Calculated properties

NbW2GeSi5 (Cm, No. 8) by GGA-PBE → density of states within about 0.4 eV of the Fermi energy 0.240 states/eV per atom
MnP-type MoAs (Pnma, No. 62) by GGA-PBE → V/N 16.5 Å³/atom